Computed values

crystal; symmetry; case; functional; remark; result
ordered BaZr0.5Ti0.5O3; P4mm; +2% biaxial strain in the (001) plane, other dimensions held; DFT-PBE; -; "⟨dNN⟩ 2.180 angstrom; minimum first-shell distance around O 1.793 angstrom; distance from O to its farthest first-shell neighbor 2.157 angstrom"
InNiCo; P3m1; +3% biaxial strain in the (0001) plane, other dimensions held; DFT-PBEsol; -; "⟨dNN⟩ 2.546 angstrom; minimum first-shell distance around Co 2.515 angstrom; distance from Co to its farthest first-shell neighbor 3.073 angstrom"
ZrSn2GeO8; Pmm2; -; DFT-PBE; doubtful; "⟨dNN⟩ 1.992 angstrom; lattice constant a 3.392 angstrom; average distance from the Sn site to its 4 nearest neighbors 2.021 angstrom"
AlScY2O6; P4/mmm; on the lattice of La2ScAlO6; DFT-PBE; -; "⟨dNN⟩ 2.084 angstrom; average distance from the Y site to its 12 nearest neighbors 2.794 angstrom"
HfTiSe4; -; sheet, +4% uniaxial strain along a shortest lattice vector, other dimensions held; DFT-PBE; -; "⟨dNN⟩ 2.611 angstrom; distance between the outermost atomic planes 3.102 angstrom; minimum first-shell distance around Hf 2.663 angstrom; distance from Hf to its farthest first-shell neighbor 2.691 angstrom"
GaAgSeTe; -; 2D slab; DFT-PBEsol; -; "⟨dNN⟩ 2.543 angstrom; distance between the outermost atomic planes 5.516 angstrom; lattice constant a 3.668 angstrom; average distance from the Ag site to its 4 nearest neighbors 2.704 angstrom"
ordered Mg0.5Zn0.5Si2O5; Amm2; on the lattice of MgZnGe4O10; DFT-PBE; -; "⟨dNN⟩ 1.864 angstrom; average distance from the Si site to its 6 nearest neighbors 1.923 angstrom"
ThZnSe3; Cmcm; on the lattice of ThMnSe3; DFT-PBEsol; -; "⟨dNN⟩ 2.678 angstrom; average distance from the Zn site to its 6 nearest neighbors 2.643 angstrom"
ordered PtSe0.25S1.75; -; 2D slab, +2% biaxial strain in its plane; DFT-r2SCAN; -; "⟨dNN⟩ 2.413 angstrom; distance between the outermost atomic planes 2.591 angstrom; minimum first-shell distance around Se 2.506 angstrom; distance from Se to its farthest first-shell neighbor 2.506 angstrom"
HfSnO4; P-42_1m; on the lattice of SnGeO4; DFT-PBEsol; -; "⟨dNN⟩ 1.963 angstrom; average distance from the Hf site to its 6 nearest neighbors 1.996 angstrom"
ordered PtGe0.25Si0.75; Pmc2_1; +2% uniaxial strain along [010], other dimensions held; DFT-r2SCAN; -; "⟨dNN⟩ 2.435 angstrom; minimum first-shell distance around Ge 2.498 angstrom; distance from Ge to its farthest first-shell neighbor 2.962 angstrom"
BiAsO4; Cmmm; on the lattice of BiNbO4; DFT-PBEsol; -; "⟨dNN⟩ 1.993 angstrom; average distance from the As site to its 6 nearest neighbors 1.964 angstrom"
B2NAs; P-6m2; on the lattice of B2NP; rev-vdW-DF2; -; "⟨dNN⟩ 1.686 angstrom; average distance from the As site to its 3 nearest neighbors 1.686 angstrom"
Al8Ni4Co3Rh; P4/mmm; +1.5% shear strain between [110] and [001]; DFT (LDA); -; "⟨dNN⟩ 2.429 angstrom; minimum first-shell distance around Rh 2.521 angstrom; distance from Rh to its farthest first-shell neighbor 2.983 angstrom"
V2Nb3N5; I4/mmm; -1.5% biaxial strain in the (001) plane, other dimensions held; DFT-PBEsol; -; "⟨dNN⟩ 2.084 angstrom; minimum first-shell distance around Nb 2.108 angstrom; distance from Nb to its farthest first-shell neighbor 2.253 angstrom"
CSiO4; I4_1md; +2.4% uniaxial strain along [110], other dimensions held; DFT-r2SCAN; -; "⟨dNN⟩ 1.418 angstrom; minimum first-shell distance around C 1.160 angstrom; distance from C to its farthest first-shell neighbor 1.160 angstrom"